BiIn$_3$O$_{12}$Sb$_4$ (#1); r²SCAN; static permittivity: 14
F$_7$K$_3$Zn$_2$ (#139), (100) in-plane biaxial strain of +2.4%; r²SCAN; static permittivity: 8
Rb$_2$S$_4$SnSr (#121); GGA-PBEsol; static permittivity: 9
wurtzite-derived Mg$_2$N$_3$P, (100) in-plane biaxial strain of -1%; r²SCAN; static permittivity: 9
K$_2$Se$_4$TaTl (#121), (001) plane strained biaxially by -3.6%, remaining dimensions unchanged; r²SCAN; static permittivity: 12
Li2ClI (I-42d); r²SCAN; static permittivity: 5
HfO$_3$Sr (#12); r²SCAN; static permittivity: 12 [experiment: HfO3Sr (Pnma): static permittivity 31 (ceramic, at 1 MHz)]
hexagonal BMg$_3$N$_3$, -1.5% [1$\bar{1}$00] uniaxial strain; GGA-PBEsol (remark: doubtful); static permittivity: 9
SrBaO4 (C2), on the lattice of SrCaO4; GGA-PBEsol (remark: doubtful: this method may have relaxed the cell to another structure than the given one); static permittivity: 10
I$_4$LiNa$_2$Tl (#65), (010) plane strained biaxially by +1%, remaining dimensions unchanged; LDA; static permittivity: 13
MoN$_4$Zn$_3$ (#31), (001) in-plane biaxial strain of -3%; GGA-PBEsol; static permittivity: 14
ordered Rb$_{0.5}$Li$_{0.5}$Br (#71), pressure: 3 GPa; r2SCAN+D3(BJ)-ATM; static permittivity: 5
Al$_2$As$_3$Ga$_2$P (#42), (001) in-plane biaxial strain of +1.5%; r²SCAN; static permittivity: 12
CaGa$_2$Mg$_2$N$_4$ (#8), lattice fixed to that of CaMg$_2$Al$_2$N$_4$; GGA-PBEsol; static permittivity: 17
NaScO2 (I-42d); r²SCAN; static permittivity: 7
ClLaO$_3$Se (#11); r2SCAN+D4; static permittivity: 9
ordered Ge$_{0.1}$Si$_{0.9}$ (#82); GGA-PBEsol; static permittivity: 14
B$_2$BiKO$_6$ (#148); GGA-PBEsol; static permittivity: 9
CaF$_6$Hf (#225); r²SCAN; static permittivity: 5
Ga4AlAs5 (I-4); GGA-PBEsol (remark: doubtful); static permittivity: 15
Ac$_4$N$_2$Se$_3$ (#12); GGA-PBEsol (remark: doubtful); static permittivity: 21
AlIn$_2$N$_4$Sc (#10); GGA-PBEsol; static permittivity: 42
wurtz-stannite Ag$_2$CdS$_4$Si, (010) in-plane biaxial strain of -1.2%; r²SCAN; static permittivity: 9
CsRbK2Zn2O4 (Amm2); r²SCAN; static permittivity: 8
F$_6$PbSr (#149), lattice fixed to that of SrSnF$_6$; GGA-PBEsol; static permittivity: 8
KRbH2I4 (I422, No. 97); r2SCAN+D3(BJ)-ATM; static permittivity: 9
Al$_2$Se$_5$ (#87), (001) in-plane biaxial strain of -0.5%; r2SCAN+D3(BJ)-ATM; static permittivity: 21
ordered Ga$_{0.2}$Al$_{0.8}$P (#160); GGA-PBEsol; static permittivity: 11
KAgO2 (C2/c), +1.5% biaxial strain in the (001) plane, other dimensions held; GGA-PBEsol; static permittivity: 7
AgO$_4$PZn (#82), (001) in-plane biaxial strain of +0.8%; GGA-PBEsol; static permittivity: 7
GaGeKS$_4$ (#82), lattice fixed to that of KGaSnS$_4$; r²SCAN; static permittivity: 8
Zn5STe4 (I-4); GGA-PBEsol (remark: doubtful); static permittivity: 11